crystal & space group & case & theory & remark & result \\
\hline
non-crystalline Ga-Zn oxide of metal composition Ga:Zn = 2:1 & - & Ga atom (bonded to 5 O; to 4 O without the defect; 2.52 Å from the defect) at interstitial H (charge -1; as a hydroxyl; nearest metals Ga at 2.5 Å, Ga at 2.5 Å, Zn at 2.6 Å, Zn at 2.7 Å and Ga at 3.1 Å) & r²SCAN & such values missed their lab check; a learned potential made the glass; metals trap two of the electrons, and in HSE06 such forms are almost never as stable as charge +1; includes a lasting rearrangement of the glass & ⁷¹Ga NMR quadrupolar coupling parameter C_Q 24.0 MHz; asymmetry parameter η of the electric field gradient tensor 0.44 \\
gaseous W(OMe)3 & - & name: trimethoxotungsten & binary-encounter-Bethe (BEB) theory on Hartree-Fock orbitals with an ωB97M-V threshold & not checked against measurements; Hartree-Fock's electronic state may differ from DFT's & electron-impact TICS at 8 eV 0.376 Å²; electron-impact TICS at 10 eV 1.09 Å²; electron-impact TICS at 12 eV 1.76 Å²; electron-impact TICS at 15 eV 3.36 Å²; electron-impact TICS at 20 eV 6.66 Å²; electron-impact TICS at 30 eV 12.1 Å² \\
SiOCH, modeled as methylated amorphous SiO$_{2}$ with 2.8 Si-CH$_{3}$ and 1.4 OH per nm² & - & TiBr4 adsorbed on a full inhibitor layer of (dimethylamino)trimethylsilane (bound by SiMe3(NMe2) + H* → SiC3H9* + C2H7N; 0.7 per nm²), 1.45 nm² cell, gas at 10 Pa & transition-state theory on rev-vdW-DF2//r2SCAN+rVV10 & not checked against measurements; one patch of a glass that a learned potential made; the slab may have a lower form; with estimated vibrations & log₁₀ of the equilibrium fractional surface coverage of the undissociated molecule at 400 °C, reactions excluded -10.4 \\
amorphous InGaZnO_x (In/Ga/Zn molar ratio 2/2/1) & - & In atom (bonded to 5 O at 2.04 to 2.33 Å), defect-free, quenched sample 6 & LAK on r2SCAN geometries & such values missed their lab check, which had only other elements; a learned potential made the glass & C_Q (e²qQ/h) of ¹¹⁵In -229 MHz \\
reaction ScCp2* → Sc(cyclo[CCHCHCHCH])(Cp)* + H* on Al/Sc-terminated Al3Sc(111) & - & - & RPBE//rev-vdW-DF2 & this method puts whole depositions too far uphill & Δ$_{r}$E for separately adsorbed species -0.29 eV \\
reaction Ru(C2H5)Cp(CO)2* → Ru(C2H4)Cp(CO)2* + H* on Ru(0001) precovered with 10.1 H per nm² & - & 1.59 nm² cell & RPBE//rev-vdW-DF2 & the search may have missed a lower arrangement of the layer & barrier height from the adsorbed reactant to the transition state 1.14 eV; transition-state energy relative to the gas-phase reactant 1.18 eV; transition-state destabilization relative to the clean surface, both energies referenced to the gas (positive = less stable) 0.53 eV \\
SiH$_{2}$I$_{2}$ adsorbate on (021)-oriented C49 TiSi$_{2}$ terminated by its Si plane (lattice constants a < c < b) & - & - & optB88-vdW//rev-vdW-DF2 & the same calculation in rev-vdW-DF2 missed its lab check on binding energies & harmonic Gibbs free energy of adsorption at 10 Pa and 200 °C 0.69 eV; harmonic Gibbs free energy of adsorption at 10 Pa and 300 °C 0.95 eV; harmonic Gibbs free energy of adsorption at 10 Pa and 400 °C 1.20 eV \\
alpha-AlF$_{3}$ (01$\bar{1}$2), 5-fold coordinated site & - & reaction Al* + 3 F* + H2(g) → Al vacancy + AlHF2(g) + HF(g) at a top Al atom (originally bonded to 5 F), 1.92 nm² cell & rev-vdW-DF2//r2SCAN+rVV10 & r2SCAN+rVV10 missed its lab check on which materials etch & overall reaction energy per atom removed 6.28 eV \\
antipolar orthorhombic (Pbca) ZrO2 with La on 12.5% of the cation sites and compensating vacancies on 3.12% of the O sites, with the dopants filling adjacent cation planes in turn, normal to the polar phase's b axis & - & stress-free, Zr28La4O62 cell & r2SCAN+rVV10 & not checked against measurements & total energy difference with respect to the polar Pca2_1 polymorph -7.8 meV per formula unit \\
near-interface H interstitial in the o-Hf$_{0.5}$Zr$_{0.5}$O$_{2}$(100)/a-SiO$_{2}$ stack & - & 2.8 Å into the amorphous SiO2 from interface 2, bonded to 1 O at charge +1, bonded to 1 Si + 1 Zr at charge -1 & HSE & one site in one model; a metastable level; its depth differs with its charge; this method missed its lab check & position of the +1/0 level above the valence-band top of orthorhombic Hf$_{0.5}$Zr$_{0.5}$O$_{2}$ 5.09 eV; transition level below conduction band of orthorhombic Hf0.5Zr0.5O2 (+1/0) 0.48 eV; trap energy E$_{T}$ − E$_{V}$ for the +1/0 transition, with respect to the a-SiO$_{2}$ valence band 5.61 eV; conduction band minimum of amorphous SiO$_{2}$ minus the (+1/0) charge transition level 1.87 eV; position of the 0/-1 level above the valence-band top of orthorhombic Hf$_{0.5}$Zr$_{0.5}$O$_{2}$ 2.34 eV; transition level below conduction band of orthorhombic Hf0.5Zr0.5O2 (0/-1) 3.22 eV \\
amorphous InGaZnO4 (cooled at 270 K/ps) & - & Ga atom (bonded to 4 O; 3.30 Å from the defect) at an O vacancy holding two H (charge +2; as one H on metal and a hydroxyl; the missing O was bonded to 1 In, 1 Ga and 2 Zn; nearest metals Ga at 1.8 Å, In at 2.1 Å, Zn at 2.4 Å, Zn at 2.5 Å and In at 3.5 Å) & LAK on r2SCAN geometries & such values missed their lab check; a learned potential made the glass; the sign means little, as η is near 1 & ⁷¹Ga NMR quadrupolar coupling parameter C_Q -6.7 MHz \\
a stack of MoS2, WS2 and WS2 (bottom to top) in AbA BcB AbA stacking & - & sites lettered from the bottom, anions in capitals, strained to a common lattice & rev-vdW-DF2 with spin-orbit coupling & not checked against measurements & energy of the valence band top at the Gamma point measured from the vacuum level above -5.400 eV; wavefunction weight on layer 1 from the bottom at the valence band edge E$_{v}$ 15 %; wavefunction weight on layer 2 from the bottom at the valence band edge E$_{v}$ 63 %; wavefunction weight on layer 3 from the bottom at the valence band edge E$_{v}$ 22 %; conduction band minimum at K relative to the top vacuum level -4.402 eV; layer-projected weight of the conduction band minimum (CBM) on layer 1 from the bottom 100 % \\
CsCl-type NiAl bicrystal with Ru-for-Al substitution at its Σ5 (310)[001] symmetric tilt boundary & - & 1.29 solute atoms per nm² & r²SCAN & not checked against measurements & E$_{seg}$ at the most stable site vs. the same site type in bulk NiAl (negative if bound) -0.65 eV \\
gas-phase reaction Al(C2H5)2Cl → AlH(C2H5)Cl + C2H4 & - & - & ωB97M(2)//PBE0-D3(BJ) & the same calculation in ωB97M-V missed its lab check on main-group barriers & ΔH‡ at 298 K for one step 144.2 kJ mol⁻¹ \\
amorphous InGaZnO_x (In/Ga/Zn molar ratio 1/1/4) & - & In atom (bonded to 5 O; 3.00 Å from the defect) at interstitial H (charge +1; as a hydroxyl; nearest metals Zn at 2.4 Å, Ga at 2.5 Å, Zn at 2.7 Å, Zn at 2.7 Å and Zn at 2.7 Å) & r²SCAN & such values missed their lab check, which had only other elements; a learned potential made the glass; includes a lasting rearrangement of the glass & C_Q (e²qQ/h) of ¹¹⁵In -193 MHz; asymmetry parameter η of the electric field gradient tensor 0.30 \\
c-Si & - & Mo substitutional, charge -1, spin 1/2, about D2d symmetry, nucleus: Si with 4 Si at 2.36 Å, 6.67 Å from the atom with the most spin, mean of 8 alike & HSE & the isotropic part lacks core polarization & ²⁹Si A-tensor principal component of least magnitude 1.47 MHz; ²⁹Si principal hyperfine coupling constant (intermediate in magnitude) 1.54 MHz; ²⁹Si HF tensor principal value A$_{ii}$ (largest in magnitude) 1.62 MHz \\
aqueous-phase reaction of [Ru(NO$_{3}$)$_{2}$(H$_{2}$O)$_{4}$]⁺ with NO$_{3}$⁻ giving [Ru(NO$_{3}$)$_{3}$(H$_{2}$O)$_{3}$] + H$_{2}$O & - & ligand, in any protonation state: nitrate & ωB97M-V/SMD//B3LYP-D4 with no outer waters & this method missed its lab check; the method's mean absolute error on like measurements is 8.1 log units & log K for binding at 25 °C 3.9; Δ$_{r}$G° at 25 °C -22.1 kJ mol⁻¹ \\
Al & Fm$\bar{3}$m, cubic & substitutional-interstitial Ru-O pair (Ru on the Al site), 108-site supercell & RPBE on rescaled r2SCAN geometries & not checked against measurements; takes r2SCAN's k-mesh correction, which is too large for this functional; may not be converged with the k-mesh & maximum binding energy among the configurations examined (attraction positive) 0.069 eV \\
bare Mo(110) surface & - & MoCl5 adsorbed on a full inhibitor layer of C6H6 (bound by C6H6 → C6H5* + ½ H2; 2.6 per nm²), less one molecule per cell,, 1.54 nm² cell, gas at 10 Pa & transition-state theory on optB88-vdW//r2SCAN+rVV10 & not checked against measurements; with estimated vibrations & log₁₀ of the equilibrium fractional surface coverage of the undissociated molecule at 400 °C, reactions excluded 0.0 \\
polar orthorhombic (Pca21) Hf0.5Zr0.5O2 with Ti on 12.5% of the cation sites & - & stress-free, one quasi-random Hf14Zr14Ti4O64 cell, single domain, axis 1 the long one and 3 along the polarization as counted from fluorite & DFT-LDA & not checked against measurements; uncertain, as one strain is very soft; functionals disagree widely & piezoelectric coefficient d$_{33}$ -3.0 pm/V \\
non-crystalline In-Zn oxide of metal composition In:Zn = 1:3 & - & Zn atom (neighbours O at 1.95, 1.95 and 2.00 Å; H at 1.58 Å; nearest metal Zn at 2.83 Å; 1.58 Å from the defect) at an O vacancy holding two H (charge 0; as two H on metals; the missing O was bonded to 1 In and 3 Zn; nearest metals Zn at 1.9 Å, Zn at 2.1 Å, Zn at 2.2 Å, In at 2.3 Å and Zn at 3.0 Å) & HSE06 on r2SCAN geometries & such values missed their lab check; a learned potential made the glass; the sign means little, as η is near 1 & ⁶⁷Zn C_Q 19.1 MHz; asymmetry parameter η of the electric field gradient tensor 0.99 \\
0.25 ML O(fcc)/Ir(111)-(2×2) & - & Cl atom (bonded to Ta; Cl-Ta 2.28 Å; one of 2 alike) of intact adsorbed TaCl5, coverage 0.98 per nm² & r2SCAN ΔSCF on r2SCAN+rVV10 geometries & not checked against measurements; at best metastable, as a reacted form is lower; a bond of the surface opens & Cl 2p3/2 XPS chemical shift from Cl in the 2.32 Å Cl–Ta bond of gas-phase TaCl$_{5}$ (work function of the adsorbate-free surface added) -1.65 eV; initial-state part of the Cl 2p3/2 shift (relative to Cl bonded to Ta in gaseous TaCl5, 2.32 Å from its heavy neighbour, after adding the adsorbate-free surface's work function) -0.14 eV; final-state (screening) part of the Cl 2p3/2 shift (relative to Cl bonded to Ta in gaseous TaCl5, 2.32 Å from its heavy neighbour, after adding the adsorbate-free surface's work function) -1.51 eV \\
amorphous Al$_{2}$O$_{3}$ with 7.2 OH/nm² & - & MoO2Cl2 adsorbed on a full inhibitor layer of dichlorodimethylsilane (bound by SiMe2Cl2 + H* → SiC2H6Cl* + HCl; 3.6 per nm²), 1.11 nm² cell & r2SCAN+rVV10 & not checked against measurements; one patch of a glass that a learned potential made; the slab has a lower form & adsorption energy for molecular (undissociated) adsorption, negative if favorable -0.44 eV \\
pristine Co(0001) & - & surface Co atom (bonded to 9 Co, and to C of the adsorbate; level with the adsorbate-free surface's top heavy atom; one of 6 alike) beside reacted Mo(CO)6 (split into C5MoO5 (on Co) and CO (on Co)), coverage 1.19 per nm² & r2SCAN+rVV10 & other products may be lower & min. Co-Co bond distance 2.40 Å; maximum Co–Co bond length 2.51 Å; Co–C(ads) bond length 2.02 Å \\